{"compound": "ZrC", "space_group": "Fm-3m", "system": "interstitial F, F takes a site of C and pushes that atom out, under 1 bar each of HF and H2, if no compound forms", "method": "RPBE on rescaled r2SCAN geometries", "remark": "not checked against measurements", "log10 of the fluorine solubility (atoms per host atom) at 100 °C": -34.0, "log10 of the fluorine solubility (atoms per host atom) at 400 °C": -20.3, "log10 of the fluorine solubility (atoms per host atom) at 800 °C": -13.9}
{"compound": "Ti5Si3", "space_group": "P63/mcm", "system": "interstitial F, under 1 bar of F2, if no compound forms", "method": "RPBE on rescaled r2SCAN geometries", "remark": "not checked against measurements; beyond the dilute limit, so only a formal value", "log10 of the fluorine solubility (atoms per host atom) at 100 °C": 41.1, "log10 of the fluorine solubility (atoms per host atom) at 400 °C": 20.7, "log10 of the fluorine solubility (atoms per host atom) at 800 °C": 11.2}